According to transition-state theory on RPBE, a single Mo adatom on the Cu(100) surface whose outermost layer is one-quarter Ti (remark: not checked against measurements; the adatom is metastable, as it's lower once it enters or rearranges the surface; the added element's arrangement is assumed; the prefactor is assumed, and may be tenfold off; only a scale, as the barrier is under 3 kT) has a Γex per path for adatom exchange with a surface atom at 250 °C of 9.7e+11 s⁻¹ and a Γex per path for adatom exchange with a surface atom at 400 °C of 2.1e+12 s⁻¹.